Simulation summary

[HSE06] Cl on O's site in amorphous InGaZnO4 (cooled at 3 K/ps), Fermi level at the conduction band minimum, against ½Cl2 and ½O2 (remark: a learned potential made the glass; not checked against measurements; some of its traps are shallow in r2SCAN, and may ionise in a larger cell): root-mean-square deviation of the formation energy from its site average, charge -1 = 0.66 eV
[r2SCAN+rVV10] α-cristobalite SiO2(101) surface with 4.9 single silanol groups per nm², C atom (in C3H10HfNO2; bonded to 2 H, N and C) of the adsorbed product of the step O-Hf(NEtMe)2(OH)* + H2O → O-Hf(NEtMe)(OH)2* + HNEtMe (earlier: Hf(NEtMe)4 binds at O-H and loses NEtMe as HNEtMe, then H2O replaces the grafted group's NEtMe with OH, releasing HNEtMe), surface coverage 0.61 nm⁻² (remark: the product may have lower forms): shortest C–H bond length = 1.09 angstrom, max. C-H bond distance = 1.10 angstrom, r(C-N) = 1.46 angstrom, bonded C–C distance = 1.53 angstrom, vertical distance above the highest heavy atom of the adsorbate-free surface = 3.8 angstrom